Computed values

amorphous InGaZnO4 of low density (5.53 g/cm³), O atom (bonded to 1 In and 3 Zn; 3.23 Å from the defect) at interstitial H (charge -1; as H on metal; nearest metals Zn at 1.7 Å, Zn at 1.7 Å, Ga at 3.3 Å, Zn at 3.5 Å and In at 3.7 Å) / LAK on r²SCAN geometries (remark: such values missed their lab check; a learned potential made the glass; usually not the lowest form at this charge) / ¹⁷O C_Q: 2.24 MHz
amorphous indium gallium zinc oxide with an atomic ratio of In:Ga:Zn = 1:1:2, O atom (bonded to 2 Ga and 1 Zn; 3.24 Å from the defect) at an O vacancy (charge +2; the missing O was bonded to 2 Ga and 1 Zn; nearest metals Zn at 1.9 Å, Ga at 2.2 Å, Zn at 2.5 Å, Zn at 2.6 Å and Ga at 2.9 Å) / HSE06 on r²SCAN geometries (remark: such values missed their lab check; a learned potential made the glass; includes a lasting rearrangement of the glass) / ¹⁷O C_Q: -3.12 MHz